In on free-standing pristine 1L h-BN under +6% biaxial strain (tensile), at its adsorption site by r2SCAN+rVV10 => Bader charge of In 0.13 e, Hirshfeld moment of In 0.70 μB, net spin moment 1 μB, shortest In-N distance 2.82 Å, shortest In-B distance 3.08 Å
one excess In atom in hydrogenated a-SiCN at 21 at.% H, defect charge +1, ensemble average over cells by r2SCAN (remark: the glass is a bond-switching model) => Bader charge of In (at the transition state of migration) 0.79 e, net spin moment (at the transition state of migration) 0.0 μB, distance from In to its nearest atom (at the transition state of migration) 2.09 Å, strain energy of the glass (at the transition state of migration) 0.37 eV
zirconium disilicide (No. 63), In atom occupying a Si lattice site (In_Si), lowest-energy inequivalent site by r2SCAN => Bader charge of In -0.12 e, magnetic moment of In 0 μB, relaxation volume 8.1 Å³, shortest In-Si distance 2.70 Å, shortest In-Zr distance 2.91 Å